Calculations on tetragonal Cs₂I₂ORb₂ in I4/mmm with r2SCAN with spin–orbit coupling yield a valence spin splitting of 0.00 meV, a valence spin splitting coefficient α of 0.00 eV Å, a conduction spin splitting of 0.00 meV and a conduction spin splitting coefficient α of 0.00 eV Å. Calculations on tetragonal Co₂CrPt₉ in P4/mmm with DFT (r2SCAN) yield an energy of formation of -0.20 eV/atom. Calculations on cubic CaLa₃Ru in Pm3̄m with DFT (r2SCAN) yield an absorption of a small sphere in water (400 to 700 nm) of 20 μm²/μm³ and an absorption of a small sphere in water (700 to 1350 nm) of 6.5 μm²/μm³. With DFT (r2SCAN), we obtain for monoclinic Mo₃TiVW in P2₁/m a computed band gap of 0.00 eV.